{"compound": "Rb2NaRhI5Br", "space_group": "Cm", "method": "HSE06 hybrid DFT", "remark": "doubtful: it includes the strain energy of another functional's geometry", "ΔE_mix vs. P-3m1 Rb2NaRhBr6 and P-3m1 Rb2NaRhI6 [meV/atom]": 2.026}